Crystal & Symmetry & System & Method & Remark & Result \\
\hline
HfO₂/SiO₂ on strained Si₀.₇₅Ge₀.₂₅(001) lattice-matched in plane to Si & - & Si atom (bonded to 1 F at 1.63 Å, 1 O at 1.65 Å, 1 Si at 2.35 Å and 1 Ge at 2.43 Å; bonded to the added F; 0.3 Å into the Si0.75Ge0.25 from the Si0.75Ge0.25/SiO2 interface at the channel's upper face) at an O vacancy with added 2 F (charge 0; 0.2 Å into the Si0.75Ge0.25 from the Si0.75Ge0.25/SiO2 interface at the channel's upper face) in a stack & HSE06 ΔSCF & atoms' shifts narrowly missed their lab check; one small model of the interface; the alloy is an ordered stand-in; the frozen core made Si's shifts 12% too large in test molecules & Si 2p core-level shift (CLS) referenced to the same atom in the defect-free cell 0.27 eV \\
SiO₂/4H-SiC(112̄0) stack & - & Si atom (bonded to 2 O at 1.64 to 1.68 Å, 1 C at 1.94 Å and 1 Si at 2.52 Å; 1.5 Å from the defect's centre; 0.9 Å into the amorphous SiO2 from the interface) at an O vacancy (charge 0; 2.2 Å into the amorphous SiO2 from the interface) in a stack & r2SCAN ΔSCF on HSE06 geometries & atoms' shifts narrowly missed their lab check; one small model of the interface; the frozen core made Si's shifts 12% too large in test molecules & Si 2p core-level shift (CLS) referenced to the same atom in the defect-free cell -0.47 eV \\
nitrided SiO2 on Si0.75Ge0.25(110) strained to Si & - & Si atom (bonded to 1 O at 1.64 Å and 3 Si at 2.35 to 2.37 Å; bonded to the added O; 1.1 Å into the Si0.75Ge0.25 from the interface) at an N dangling bond (backed by two Si) with O in place of the N (charge 0; 0.1 Å into the amorphous SiO2 from the interface) in a stack & r2SCAN ΔSCF on HSE06 geometries & atoms' shifts narrowly missed their lab check; one small model of the interface; the frozen core made Si's shifts 12% too large in test molecules & ΔE_B(Si 2p) with respect to the mean E_B inside the Si₀.₇₅Ge₀.₂₅ without the defect 0.74 eV \\
1.5% biaxially tensile-strained SiO₂/Si(001) stack & - & Si atom (bonded to 3 Si at 2.35 to 2.52 Å; 2.1 Å from the defect's centre; 8.6 Å into the Si from the interface) at a Si vacancy (charge 0; 7.6 Å into the Si from the interface) in a stack & HSE06 ΔSCF & atoms' shifts narrowly missed their lab check; one small model of the interface; the frozen core made Si's shifts 12% too large in test molecules & Si 2p CLS vs. the average BE inside defect-free Si 0.21 eV \\
4H-CSi & - & complex of interstitial C and a Ga-on-Si substitution (Cᵢ–Ga_Si), 4H polytype, charge +1, on the Si site with 4 C at 1.89 to 1.90 Å and the C site with 4 Si at 1.89 Å, atom: Si with 4 C at 1.85 to 1.87 Å, 2.6 Å from the defect & HSE06 ΔSCF on r2SCAN geometries & such values missed their lab check; the frozen core may make Si's shifts 10 to 20% too large & Si 2p core-level shift relative to the same site in the perfect crystal 0.88 eV; Si 2p binding energy minus its site-averaged value in the defect-free lattice 0.90 eV \\
HfO2 on Si(001) & - & Si atom (bonded to 1 O at 1.64 Å and 3 Si at 2.33 to 2.42 Å; bonded to the added O; 0.7 Å into the Si from the interface) at a Si dangling bond (backed by three Si) with added OH (charge 0; 0.5 Å into the amorphous HfO2 from the interface) in a stack & PBEsol ΔSCF on HSE06 geometries & atoms' shifts narrowly missed their lab check; one small model of the interface; the frozen core made Si's shifts 12% too large in test molecules & Si 2p CLS vs. the average BE inside defect-free Si 0.49 eV; initial-state (IS) core-level shift ΔE_IS of Si 2p, with the mean binding energy inside the defect-free silicon taken as zero 0.22 eV; final-state relaxation part of the Si 2p chemical shift vs. the average line inside defect-free silicon 0.27 eV \\
film of HfO₂ on SiO₂-covered Si(001) & - & Si atom (bonded to 1 O at 1.66 Å, 1 S at 2.13 Å and 2 Si at 2.29 to 2.31 Å; bonded to the added S; 0.8 Å into the Si from the Si/SiO2 interface at the channel's upper face) at a Si dangling bond (backed by two Si and one O) with added SH (charge 0; at the Si/SiO2 interface at the channel's upper face) in a stack & HSE06 ΔSCF & atoms' shifts narrowly missed their lab check; one small model of the interface; the frozen core made Si's shifts 12% too large in test molecules & Si 2p CLS vs. the average BE inside defect-free Si 1.26 eV \\
SiO₂ film on Si₃N₄ & - & added Si atom (bonded to 1 H at 1.45 Å, 2 N at 1.71 Å and 1 Si at 2.29 Å; 5.8 Å into the amorphous Si3N4 from the interface) at interstitial Si (charge -2; 5.8 Å into the amorphous Si3N4 from the interface) in a stack & HSE06 ΔSCF & atoms' shifts narrowly missed their lab check; one small model of the interface; includes a wider rearrangement of the stack; a bond of the stack has broken; the frozen core made Si's shifts 12% too large in test molecules & ΔBE(Si 2p) vs. the interior mean of defect-free amorphous Si₃N₄ -2.46 eV \\
Si3N4 on Si(001) & - & Si atom (bonded to 4 N at 1.72 Å; 2.3 Å from the defect's centre; 1.0 Å into the amorphous Si3N4 from the interface) at interstitial H (charge 0; spin moment 1 μB; 0.3 Å into the Si from the interface) in a stack & HSE06 ΔSCF & atoms' shifts narrowly missed their lab check; one small model of the interface; the mean of any spin-split line; the H stays a proton, with its electrons on the stack's own atoms; the frozen core made Si's shifts 12% too large in test molecules & Si 2p core-level shift (CLS) referenced to the same atom in the defect-free cell 0.02 eV \\
monoclinic HfO2 & P21/c & Lu on Hf's site next to Si on Hf's site, charge -1, atom: Si with 4 O at 1.63 to 1.71 Å, part of the defect & HSE06 ΔSCF on r2SCAN geometries & such values missed their lab check; the frozen core may make Si's shifts 10 to 20% too large & Si 2p core-level shift with respect to Si_Hf in the 0 charge state -0.36 eV \\
m-HfO₂(001) on a-SiO₂ & - & Si atom (bonded to 4 O at 1.58 to 1.80 Å; 3.1 Å from the defect's centre; 3.8 Å into the amorphous SiO2 from the interface) at an O vacancy (charge +2; 2.0 Å into the amorphous SiO2 from the interface) in a stack & r2SCAN ΔSCF on HSE06 geometries & atoms' shifts narrowly missed their lab check; one small model of the interface; atoms move off their sites; the frozen core made Si's shifts 12% too large in test molecules & ΔBE(Si 2p) vs. the interior mean of defect-free amorphous SiO₂ 1.52 eV \\
a-SiO₂/a-InGaZnO₄ stack (model 2) & - & Si atom (bonded to 1 H at 1.48 Å and 3 O at 1.62 to 1.64 Å; bonded to the added H; 0.8 Å into the amorphous SiO2 from the interface) at an O vacancy with added H (charge +1; 0.1 Å into the amorphous SiO2 from the interface) in a stack & PBEsol ΔSCF on HSE06 geometries & atoms' shifts narrowly missed their lab check; one small model of the interface; includes a wider rearrangement of the stack; the frozen core made Si's shifts 12% too large in test molecules & ΔBE(Si 2p) vs. the interior mean of defect-free amorphous SiO₂ -0.67 eV; initial-state term of the Si 2p XPS chemical shift, measured from the mean peak position within the amorphous SiO₂ layer of the model without the defect -0.26 eV; Si 2p final-state shift, referenced to the mean peak position in the interior of the pristine amorphous SiO₂ -0.41 eV \\
Si(001) with an overlayer of Si₄O₅N₂ & - & Si atom (bonded to 1 N at 1.74 Å and 3 Si at 2.34 to 2.51 Å; bonded to the added N; 1.1 Å into the Si from the interface) at an O vacancy with added NH (charge 0; 0.2 Å into the amorphous Si4O5N2 from the interface) in a stack & HSE06 ΔSCF & atoms' shifts narrowly missed their lab check; one small model of the interface; the frozen core made Si's shifts 12% too large in test molecules & Si 2p core-level shift (CLS) referenced to the same atom in the defect-free cell -0.42 eV \\
pseudomorphic Si0.5Ge0.5 on Si(001) & - & Si atom (bonded to 3 Si at 2.36 to 2.60 Å and 1 Ge at 2.41 Å; 2.1 Å from the defect's centre; 0.5 Å into the Si from the interface) at a Ge vacancy (charge -2; 0.7 Å into the Si0.5Ge0.5 from the interface) in a stack & PBEsol ΔSCF on HSE06 geometries & atoms' shifts narrowly missed their lab check; one small model of the interface; the frozen core made Si's shifts 12% too large in test molecules; includes this model's interface dipole & ΔE_B(Si 2p) with respect to the mean E_B inside the Si₀.₅Ge₀.₅ without the defect -0.59 eV; Si 2p core-level shift in the initial-state approximation, relative to the average for atoms inside the Si₀.₅Ge₀.₅ in the absence of the defect -0.44 eV; Si 2p CLS, final-state term (zero at the mean line inside defect-free Si₀.₅Ge₀.₅) -0.15 eV \\
film of SiO₂ on (001) Si₀.₅Ge₀.₅ fully strained to Si & - & Si atom (bonded to 2 O at 1.65 to 1.66 Å and 2 Si at 2.30 to 2.32 Å; 2.5 Å from the defect's centre; 0.8 Å into the Si0.5Ge0.5 from the interface) at interstitial H (charge -1; 3.3 Å into the Si0.5Ge0.5 from the interface) in a stack & HSE06 ΔSCF & atoms' shifts narrowly missed their lab check; one small model of the interface; the alloy is an ordered stand-in; the frozen core made Si's shifts 12% too large in test molecules & ΔE_B(Si 2p) with respect to the mean E_B inside the Si₀.₅Ge₀.₅ without the defect 0.93 eV \\
monoclinic O₂Zr & P2₁/c & complex of a Ti-on-Zr substitution and a Si-on-Zr substitution (Ti_Zr–Si_Zr), charge 0, atom: Si with 4 O at 1.64 to 1.71 Å and 1 Ti at 2.87 Å, part of the defect & PBEsol ΔSCF on r2SCAN geometries & such values missed their lab check; the frozen core may make Si's shifts 10 to 20% too large & Si 2p core-level shift with respect to Si_Zr in the 0 charge state -0.08 eV \\
o-Hf₀.₅Zr₀.₅O₂(100) on a-SiO₂ & - & Si atom (bonded to 4 O at 1.59 to 1.80 Å; 2.7 Å from the defect's centre; 4.5 Å into the amorphous SiO2 from the interface) at an O vacancy (charge +2; 5.7 Å into the amorphous SiO2 from the interface) in a stack & HSE06 ΔSCF & atoms' shifts narrowly missed their lab check; one small model of the interface; the alloy is an ordered stand-in; includes a wider rearrangement of the stack; the frozen core made Si's shifts 12% too large in test molecules & Si 2p core-level shift (CLS) referenced to the same atom in the defect-free cell 1.31 eV \\
alpha-Al2O3 & R-3c & Hf on Al's site next to Si on Al's site, charge -2, atom: Si with 3 O at 1.94 Å and 1 Al at 2.37 Å, part of the defect & HSE06 ΔSCF on r2SCAN geometries & such values missed their lab check; the frozen core may make Si's shifts 10 to 20% too large & Si 2p core-level shift with respect to Si_Al in the +1 charge state -5.77 eV \\
HfO₂/SiO₂ on strained Si₀.₅Ge₀.₅(001) lattice-matched in plane to Si & - & Si atom (bonded to 4 Si at 2.35 to 2.37 Å; 2.8 Å from the defect's centre; 7.4 Å into the Si0.5Ge0.5 from the Si0.5Ge0.5/SiO2 interface at the channel's upper face) at interstitial H (charge -1; 7.2 Å into the Si0.5Ge0.5 from the Si0.5Ge0.5/SiO2 interface at the channel's upper face) in a stack & r2SCAN ΔSCF on HSE06 geometries & atoms' shifts narrowly missed their lab check; one small model of the interface; the alloy is an ordered stand-in; the frozen core made Si's shifts 12% too large in test molecules & Si 2p core-level shift (CLS) referenced to the same atom in the defect-free cell -0.27 eV \\
β-N₄Si₃ & - & complex of a Si-on-N antisite and a Si-on-N antisite (Si_N–Si_N), charge -2, on the N site with 3 Si at 1.73 to 1.74 Å, atom: Si with 3 Si at 2.15 to 2.20 Å, part of the defect & HSE06 ΔSCF on r2SCAN geometries & such values missed their lab check; the frozen core may make Si's shifts 10 to 20% too large & Si 2p XPS chemical shift relative to the defect-free host -5.65 eV \\
tetragonal O₄SiZr & I4₁/amd & La-on-Zr substitution (La_Zr), charge -1, atom: Si with 4 O at 1.61 to 1.63 Å, 3.1 Å from the defect & PBEsol ΔSCF on r2SCAN geometries & such values missed their lab check; the frozen core may make Si's shifts 10 to 20% too large & Si 2p XPS chemical shift relative to the defect-free host -0.43 eV \\
Si3N4 on the polar faces of GaN & - & Si atom (bonded to 2 N at 1.76 to 1.77 Å and 2 Si at 2.41 to 2.48 Å; 1.8 Å from the defect's centre; 4.5 Å into the amorphous Si3N4 from the interface at the Ga face (0001) of GaN) at an N vacancy (charge -1; 5.1 Å into the amorphous Si3N4 from the interface at the Ga face (0001) of GaN) in a stack & HSE06 ΔSCF & atoms' shifts narrowly missed their lab check; one small model of the interface; includes a wider rearrangement of the stack; atoms move off their sites; a lower structure may be missing; the frozen core made Si's shifts 12% too large in test molecules & ΔBE(Si 2p) vs. the interior mean of defect-free amorphous Si₃N₄ -1.87 eV \\
Si(001) with an overlayer of Al₂O₃ & - & Si atom (bonded to 1 H at 1.67 Å and 4 Si at 2.35 to 2.53 Å; bonded to the added H; 8.4 Å into the Si from the interface) at interstitial H (charge -1; 7.4 Å into the Si from the interface) in a stack & r2SCAN ΔSCF on HSE06 geometries & atoms' shifts narrowly missed their lab check; one small model of the interface; the frozen core made Si's shifts 12% too large in test molecules & Si 2p CLS vs. the average BE inside defect-free Si -0.45 eV \\